Computed values

According to RPA@r²SCAN, Ag₂TaNbO₆ (space group No. 123) has an enthalpy of mixing ΔH_mix from the Pm3̄m end members AgTaO₃ and AgNbO₃ of 1.747 meV per atom.